DFT results

## transition structure for formation of ReClF<sub>5</sub> and Al(CH<sub>3</sub>)<sub>2</sub>F via gas-phase ligand exchange of ReF<sub>6</sub> with Al(CH<sub>3</sub>)<sub>2</sub>Cl, doublet (S = 1/2) path, step 2 of 2
ωB97X-D3(BJ) results
r(Re–F) of the scissile bond: 2.64 angstrom
Re-F Mayer bond order (bond broken by the reaction): 0.15
r(Al–Cl) of the scissile bond: 2.54 angstrom
Al-Cl Mayer bond order (bond broken by the reaction): 0.31
r_Re–Cl (bond formed during the reaction): 2.31 angstrom
Mayer bond order of the Re–Cl bond formed in the reaction: 0.91

## transition structure for formation of ReClF<sub>5</sub> and SiCl<sub>3</sub>F via gas-phase ligand exchange of ReF<sub>6</sub> with SiCl<sub>4</sub>, on the S = 1/2 spin surface
ωB97X-D3(BJ) results
length of the Re-F bond being cleaved: 2.14 angstrom
Re–F Mayer BO (bond being broken): 0.38
length of the Si-Cl bond being cleaved: 2.32 angstrom
Si–Cl Mayer BO (bond being broken): 0.65
bond-forming Re···Cl distance: 2.44 angstrom
BO_Mayer(Re–Cl) of the forming bond: 0.70